cubic ThPb3 (space group Pm-3m)
functional: r²SCAN
reflectance (λ = 450 nm): 68 %
reflectance (λ = 550 nm): 65 %
reflectance (λ = 633 nm): 69 %
reflectance (λ = 650 nm): 69 %

hexagonal NiPdP (space group P-62m)
functional: r²SCAN
reflectance (λ = 450 nm): 47 %
reflectance (λ = 550 nm): 46 %
reflectance (λ = 633 nm): 52 %
reflectance (λ = 650 nm): 52 %

hexagonal PrCrGe3 (space group P6_3/mmc)
functional: r²SCAN
reflectance (λ = 450 nm): 54 %
reflectance (λ = 550 nm): 56 %
reflectance (λ = 633 nm): 54 %
reflectance (λ = 650 nm): 54 %

hexagonal Sc3RhPd2Sn3 (space group P-62m)
functional: r²SCAN
reflectance (λ = 450 nm): 45 %
reflectance (λ = 550 nm): 54 %
reflectance (λ = 633 nm): 53 %
reflectance (λ = 650 nm): 53 %

orthorhombic Zr2InB2 (space group Cmmm)
functional: r²SCAN
reflectance (λ = 450 nm): 52 %
reflectance (λ = 550 nm): 53 %
reflectance (λ = 633 nm): 52 %
reflectance (λ = 650 nm): 52 %

LaMg2Ag2Sn2 (space group R-3m)
functional: r²SCAN
reflectance (λ = 450 nm): 55 %
reflectance (λ = 550 nm): 49 %
reflectance (λ = 633 nm): 49 %
reflectance (λ = 650 nm): 49 %

orthorhombic MgPd2In (space group Cmcm)
functional: r²SCAN
reflectance (λ = 450 nm): 36 %
reflectance (λ = 550 nm): 56 %
reflectance (λ = 633 nm): 75 %
reflectance (λ = 650 nm): 78 %

monoclinic Zn3InGa2 (space group C2/m)
functional: r²SCAN
reflectance (λ = 450 nm): 84 %
reflectance (λ = 550 nm): 83 %
reflectance (λ = 633 nm): 82 %
reflectance (λ = 650 nm): 82 %

trigonal LaAl2C2 (space group P-3m1)
functional: r²SCAN
reflectance (λ = 450 nm): 32 %
reflectance (λ = 550 nm): 30 %
reflectance (λ = 633 nm): 27 %
reflectance (λ = 650 nm): 27 %

rhombohedral Pd3CuGa4 (space group R3)
functional: r²SCAN
reflectance (λ = 450 nm): 55 %
reflectance (λ = 550 nm): 64 %
reflectance (λ = 633 nm): 60 %
reflectance (λ = 650 nm): 59 %

tetragonal BaMg2Si2 (space group P4/nmm)
functional: r²SCAN
reflectance (λ = 450 nm): 50 %
reflectance (λ = 550 nm): 45 %
reflectance (λ = 633 nm): 43 %
reflectance (λ = 650 nm): 42 %

orthorhombic CaSc2Ga4 (space group Immm)
functional: r²SCAN
reflectance (λ = 450 nm): 42 %
reflectance (λ = 550 nm): 43 %
reflectance (λ = 633 nm): 51 %
reflectance (λ = 650 nm): 52 %

LaMg3Pd2 (space group P6/mmm)
functional: r²SCAN
reflectance (λ = 450 nm): 44 %
reflectance (λ = 550 nm): 56 %
reflectance (λ = 633 nm): 67 %
reflectance (λ = 650 nm): 69 %

hexagonal CaRhAs (space group P-62m)
functional: r²SCAN
reflectance (λ = 450 nm): 38 %
reflectance (λ = 550 nm): 40 %
reflectance (λ = 633 nm): 48 %
reflectance (λ = 650 nm): 50 %

Y6AsSe5 (space group C2/m)
functional: r²SCAN
reflectance (λ = 450 nm): 8 %
reflectance (λ = 550 nm): 30 %
reflectance (λ = 633 nm): 65 %
reflectance (λ = 650 nm): 69 %

Ca2CuZn (space group P4/mmm)
functional: r²SCAN
reflectance (λ = 450 nm): 41 %
reflectance (λ = 550 nm): 46 %
reflectance (λ = 633 nm): 63 %
reflectance (λ = 650 nm): 65 %

LaPtGe2 (space group Immm)
functional: r²SCAN
reflectance (λ = 450 nm): 47 %
reflectance (λ = 550 nm): 47 %
reflectance (λ = 633 nm): 47 %
reflectance (λ = 650 nm): 48 %

monoclinic Nb4BSe5 (space group C2/m)
functional: r²SCAN
reflectance (λ = 450 nm): 38 %
reflectance (λ = 550 nm): 44 %
reflectance (λ = 633 nm): 51 %
reflectance (λ = 650 nm): 52 %

rhombohedral Ca4PtAg2 (space group R-3m)
functional: r²SCAN
reflectance (λ = 450 nm): 44 %
reflectance (λ = 550 nm): 56 %
reflectance (λ = 633 nm): 62 %
reflectance (λ = 650 nm): 64 %

trigonal Sr2Pd3CuSi2 (space group P3m1)
functional: r²SCAN
reflectance (λ = 450 nm): 42 %
reflectance (λ = 550 nm): 49 %
reflectance (λ = 633 nm): 70 %
reflectance (λ = 650 nm): 72 %

Sr2Ir3CuSb4 (space group P-4m2)
functional: r²SCAN
reflectance (λ = 450 nm): 37 %
reflectance (λ = 550 nm): 41 %
reflectance (λ = 633 nm): 52 %
reflectance (λ = 650 nm): 54 %

tetragonal CaIrCuSi2 (space group I-4m2)
functional: r²SCAN
reflectance (λ = 450 nm): 33 %
reflectance (λ = 550 nm): 51 %
reflectance (λ = 633 nm): 68 %
reflectance (λ = 650 nm): 70 %

tetragonal Sr3BiSe4 (space group I4/mmm)
functional: r2SCAN+rVV10
reflectance (λ = 450 nm): 16 %
reflectance (λ = 550 nm): 9 %
reflectance (λ = 633 nm): 60 %
reflectance (λ = 650 nm): 62 %

tetragonal La2Zn5Si3 (space group P-4m2)
functional: r²SCAN
reflectance (λ = 450 nm): 63 %
reflectance (λ = 550 nm): 63 %
reflectance (λ = 633 nm): 65 %
reflectance (λ = 650 nm): 65 %

tetragonal Y2FeCo3Si4 (space group P-4m2)
functional: r²SCAN
reflectance (λ = 450 nm): 39 %
reflectance (λ = 550 nm): 39 %
reflectance (λ = 633 nm): 47 %
reflectance (λ = 650 nm): 49 %

orthorhombic Ca5PdAu2 (space group Pbam)
functional: r²SCAN
reflectance (λ = 450 nm): 58 %
reflectance (λ = 550 nm): 67 %
reflectance (λ = 633 nm): 70 %
reflectance (λ = 650 nm): 70 %

trigonal TiMnPt2Ga2 (space group P-3m1)
functional: r²SCAN
reflectance (λ = 450 nm): 47 %
reflectance (λ = 550 nm): 50 %
reflectance (λ = 633 nm): 53 %
reflectance (λ = 650 nm): 53 %

hexagonal ScTa6Sn6 (space group P6/mmm)
functional: r²SCAN
reflectance (λ = 450 nm): 47 %
reflectance (λ = 550 nm): 48 %
reflectance (λ = 633 nm): 53 %
reflectance (λ = 650 nm): 53 %

HfAgAu4 (space group C2/m)
functional: r²SCAN
reflectance (λ = 450 nm): 48 %
reflectance (λ = 550 nm): 43 %
reflectance (λ = 633 nm): 42 %
reflectance (λ = 650 nm): 42 %

orthorhombic Ca4CuAu3 (space group Pmm2)
functional: r²SCAN
reflectance (λ = 450 nm): 46 %
reflectance (λ = 550 nm): 51 %
reflectance (λ = 633 nm): 53 %
reflectance (λ = 650 nm): 55 %

monoclinic CaIn2Sn6 (space group C2/m)
functional: r²SCAN
reflectance (λ = 450 nm): 79 %
reflectance (λ = 550 nm): 80 %
reflectance (λ = 633 nm): 80 %
reflectance (λ = 650 nm): 80 %

tetragonal Fe3Rh2 (space group I4/mmm)
functional: r²SCAN
reflectance (λ = 450 nm): 58 %
reflectance (λ = 550 nm): 56 %
reflectance (λ = 633 nm): 56 %
reflectance (λ = 650 nm): 56 %